DFT results

Formula; Symmetry; Case; Method; Remark; Result; observed
AlCuPt (11-20) surface; #164; 6.4 Å film; vdW-DF2; -; work function 5.09 eV; -
Mg3RhSc4; #123; neutral Sc vacancy (V_Sc) (12-fold site), 32-atom cell; DFT (r2SCAN); -; "electronic DOS in a window of about ±0.4 eV centered on the Fermi energy 0.807 states/eV per atom; spin polarization near E_F 5.81 %; largest single-site spin moment (m_max) 0.463 Bohr magnetons"; -
Cu2Sn; P4/nmm; Ga substituting for Sn, 1 in 8; r²SCAN+SOC; -; electronic DOS in a window of about ±0.4 eV centered on the Fermi energy 0.307 states/eV per atom; -
HfN2TiZr2 (010) surface; #38; 3.8 Å film; MACE-MPA-0 (machine-learned potential); -; surface energy σ 1.95 J/m²; -
GaLa2Pd (110) surface; #123; 10.3 Å film; r²SCAN+SOC; -; work function 2.72 eV; -
tetragonal double perovskite barium holmium tantalate (100) surface; -; 5.9 Å film; DFT (PBEsol); doubtful: the result may have an error that comes from the set-up or the analysis; largest single-site spin moment (m_max) 3.797 Bohr magnetons; -
LaMgY; -; (100) film, about 8 Å thick; DFT (PBEsol); -; work function 3.04 eV; -
Ge2Mg4PdPt; -; (11-20) film, about 9 Å thick, with Hg for the outermost Mg; hybrid DFT (HSE06); -; calculated band-gap energy 0.00 eV; -
Al2Ga3P3Sb2; #8; Ge atom occupying a P lattice site (Ge_P) (site 2 of 2), 1 in 9; GAM; doubtful: it includes the strain energy of another functional's geometry; substitution energy 1.39 eV; -
Y6RuSb2; P-62m; neutral Y vacancy (12-fold site), 27-atom cell; r²SCAN+SOC; -; electronic DOS in a window of about ±0.4 eV centered on the Fermi energy 0.860 states/eV per atom; -
HInSnSr; #156; -; DFT (r2SCAN); -; "modulus of rigidity (Hill average) 27.39 GPa; E_VRH 66.66 GPa; elastic stiffness constant C11 99.06 GPa; elastic stiffness constant C12 31.36 GPa; elastic stiffness constant C13 17.33 GPa; elastic stiffness constant C33 48.95 GPa"; -
BiCsF6Hg; #149; -; DFT (PBEsol); -; wavenumber of the lowest-lying optical phonon at the Brillouin zone centre (negative if imaginary) 17.72 cm⁻¹; -
CdTe (cadmium telluride); #62; (001) surface, 7.7 Å film; DFT-LDA; doubtful: the cells may differ in a second way, such as a distortion that only some of them made, so their differences needn't come from the stated change; VBM depth below vacuum 5.73 eV; CdTe (F-43m): ionisation energy = 5.78 eV
HfPd14Al; P4/mmm; neutral Pd vacancy (site 3 of 5), 32-atom cell; DFT (r2SCAN); -; electronic DOS in a window of about ±0.4 eV centered on the Fermi energy 0.911 states/eV per atom; -
NbO5V; #31; Mo atom occupying a Nb lattice site (Mo_Nb), 25% Mo; r²SCAN+rVV10; -; "total spin moment m_s of the cell 1 Bohr magnetons; largest single-site spin moment (m_max) 0.904 Bohr magnetons"; -
In2O6SnSr; -; (11-20) film, about 11 Å thick (on the ordered crystal's own axes); hybrid DFT (HSE06); -; calculated band-gap energy 3.27 eV; -
Cs2F6NaV; #166; -; DFT (r2SCAN); -; "lattice parameter a 6.261 Å; unit cell dimension c 30.31 Å"; a = 6.267, c = 30.4 Å (12L elpasolite, Cs2NaCrF6 type)
PtAg; P-3m1; (10-10) surface, 9.6 Å film; N12; doubtful: it includes the strain energy of another functional's geometry; surface energy σ 1.22 J/m²; -
Ag5O6Pb2; #162; -; DFT (PBEsol); -; electronic DOS in a window of about ±0.4 eV centered on the Fermi energy 0.116 states/eV per atom; -
MgPt2Si2 (010) surface; #12; 10.3 Å film; DFT (r2SCAN); -; "average nearest-neighbour interatomic distance 2.444 Å; film thickness t from the outermost nuclear positions 9.321 Å; minimum atomic pair distance r_min 2.321 Å"; -
Mo7Pt3W2; #6; -; DFT (PBEsol); -; "lattice parameter a 5.569 Å; unit cell dimension b 3.915 Å; unit cell dimension c 8.800 Å"; -
Cl6CsSnY; #149; -; DFT (PBEsol); doubtful; hole effective mass (harmonic mean over directions) 5.671 m0; -
Cd2MgS6Zn3; #8; neutral Zn antisite on the Cd site (Zn_Cd) (site 1 of 2), 36-atom cell, from the pure elements; SevenNet-l3i5 (machine-learned potential); -; ΔE_f -0.39 eV; -
GeMn2Se4 (101) surface; #121; 10.1 Å film; MGGAC; not the ground state; VBM depth below vacuum 6.13 eV; -
B3FeW3; #63; Mo atom occupying a W lattice site (Mo_W) (15-fold site), 1 in 18; vdW-DF2; -; electronic DOS in a window of about ±0.4 eV centered on the Fermi energy 0.525 states/eV per atom; -
BiInTe; #62; -; vdW-DF3-opt2; -; calculated band-gap energy 0.50 eV; -
HfSb; #198; -; DFT (PBEsol); -; cell volume per atom 21.5 Å³/atom; -
Al3O6Y; -; (100) film, about 10 Å thick (on the ordered crystal's own axes), with Sc for the outermost Al; DFT (PBEsol); -; "average nearest-neighbour interatomic distance 1.847 Å; z_max − z_min of the atomic positions 9.240 Å; shortest interatomic distance between a substituted site and the remainder of the film 1.813 Å"; -
CoIn8; P31m; Mg substituting for In (next to 9 In), 1 in 24; DFT (r2SCAN); -; "lattice parameter a 7.783 Å; unit cell dimension c 3.994 Å; average distance from the dopant site to its 9 nearest neighbors 3.125 Å; per-atom volume change ΔV/V_0 -0.432 %"; -
NNb2Zr (100) surface; #129; 6.6 Å film; hybrid DFT (HSE06); -; calculated band-gap energy 0.00 eV; -
ZnTa2O6 (zinc tantalate); #136; (100) surface, 7.1 Å film; DFT (r2SCAN); -; conduction band minimum below the vacuum level 4.16 eV; -
In5Se (010) surface; #8; 3.8 Å film; MACE-MPA-0 (machine-learned potential); doubtful: the cells may differ in a second way, such as a distortion that only some of them made, so their differences needn't come from the stated change; surface energy σ 0.31 J/m²; -